At the MACE-MPA-0 (machine-learned potential) level, CoCu₂Pt (#99) shows a volume per atom of 12.8 A^3/atom.
At the SevenNet-l3i5 (machine-learned potential) level, AgLiNbO₆Ta (#146) (remark: without LO-TO splitting) shows an ω_max(Γ) of 868 cm^-1.
According to LDA, Hf₃N₈Si₃ (#146) (remark: doubtful: it includes the strain energy of another functional's geometry) has a formation energy per atom of -1.50 eV atom⁻¹.
At the PBE+D3(BJ) level, TaWMo2Se8 (P-6m2) (-0.5% biaxial strain in the (11-20) plane) shows a DOS within ~0.4 eV of EF of 0.203 states/eV per atom, an energy relative to the unstrained structure of 0.475 meV per atom and an average in-plane stress (σxx + σyy)/2 (tensile > 0) of -0.646 GPa.
At the LDA level, ordered Zr₀.₂₅Ti₀.₇₅Si (#6) (+1% (100) biaxial strain) shows a DOS within ~0.4 eV of EF of 0.401 states/eV per atom.
At the PBEsol level, Ba₃O₉Ti₂Zr (#35) shows an average electron effective mass of 0.62 m0.
At the PBE level, ordered Sn₀.₁₂₅Si₀.₈₇₅C (#156) shows a volume per atom of 11.2 A^3/atom.
At the MACE-MPA-0 (machine-learned potential) level, Cu₃Sn (#194) (ε = +3% along [1-100], all other strain components zero) shows a lowest zone-center optical phonon frequency (negative if imaginary) of 71.13 cm^-1.
At the GFN1-xTB (tight binding) level, ordered Ga₀.₅Al₀.₅Sb₀.₂₅P₀.₂₅As₀.₅ (#5) shows an energy relative to the Fmm2 ordering of 5.391 meV per atom.
According to LDA, Al₃B₄N₇ (#8) (at 2 GPa) has an average electron effective mass of 0.56 m0.
According to AM05, ordered Cd₀.₅Zn₀.₅Se (#115) has a lowest zone-center optical phonon frequency (negative if imaginary) of 46.41 cm^-1.
At the PBEsol level, In2GaAlO6 (Cm) (-3% biaxial strain in the (001) plane) shows a theoretical energy band gap of 1.76 eV.
At the LDA+SOC level, As₂AuIn (#123) shows a DOS within ~0.2 eV of EF of 0.491 states/eV per atom and an average vF of 8.402 10⁵ m/s.
At the PBE level, ordered Zr₀.₅Ti₀.₅Si (#31) shows a unit-cell edge length a of 3.728 Å, a length of lattice vector b of 6.771 Å, a lattice parameter c of 5.183 Å, a density of 4.957 g/cm³, a mean distance to the closest neighbouring atom of 2.545 Å and a minimum distance from Zr to its nearest neighbors of 2.704 Å.
According to PBE, ordered Ba₀.₅Sr₀.₅ZrO₃ (#25) (-1.5% (001) biaxial strain) has a volume per atom of 14.6 A^3/atom.
At the PBE level, TiO2 (P6222) shows an elastic modulus C33 of 104.1 GPa, an elastic modulus C44 of 9.86 GPa, a νH of 0.413, a longitudinal sound speed in the polycrystalline material of 6.610 km/s, a transverse acoustic velocity vT in polycrystalline form of 2.547 km/s and a Debye temperature (elastic) of 315.9 K. Experiment gives TiO2 (phase not stated) a transverse speed of sound of 5.13 km/s (298 K). Experiment gives TiO2 (rutile, P42/mnm) a longitudinal speed of sound of 9.21 km/s. Experiment gives TiO2 (tetragonal) a Poisson's ratio of 0.268 (293 K, polycrystal average from single-crystal data) and a Debye temperature of 758 K (4 K).
At the PBEsol level, GeO₆Si₂ (#21) (ε = +1.5% along [010], all other strain components zero) (remark: doubtful) shows a mh* (harmonic average over directions) of 3.089 m0.
At the r²SCAN level, CGePb₂ (#115) shows a DOS within ~0.2 eV of EF of 0.270 states/eV per atom.
At the PBEsol level, In₂Te₄Zn (#82) shows a mh* (harmonic average over directions) of 0.173 m0.
According to SevenNet-l3i5 (machine-learned potential), ordered InAl₀.₅Ga₀.₅MgO₄ (#6) (uniaxial strain ∥ [001]: +2%) has a volume per atom of 11.9 A^3/atom.
According to SevenNet-0 (machine-learned potential), Mg2CdZn5O8 (R3m) (+0.75% biaxial strain in the (0001) plane) has a volume per atom of 13.0 A^3/atom.
According to LDA, Hf₂NbSc (#25) (-2% (001) biaxial strain) has a DOS within ~0.2 eV of EF of 1.060 states/eV per atom and an average vF of 2.730 10⁵ m/s.
At the PBE level, C₂HfW (#123) shows a density of 14.13 g/cm³, a mean distance to the closest neighbouring atom of 2.237 Å, a unit-cell edge length a of 3.186 Å, a lattice parameter c of 4.474 Å and an avg. NN distance at the W site (6 neighbors) of 2.247 Å.
At the PBEsol level, AlPO4 (I-4) shows a unit-cell edge length a of 5.051 Å, a lattice parameter c of 7.417 Å, a density of 2.141 g/cm³, a mean distance to the closest neighbouring atom of 1.568 Å, a minimum distance from O to its nearest neighbors of 1.533 Å and a d_max from O to its first coordination shell of 1.533 Å. Measurements on AlPO4 (trigonal, P3121) find a density of 2.566 g/cm³ (293 K).